| formula | theory | L* value | a* value | colour coordinate b* | chroma (C*ab) |
|---|---|---|---|---|---|
| AuCu3-type PuPd3 | r2SCAN | 74 | -2 | -4 | 5 |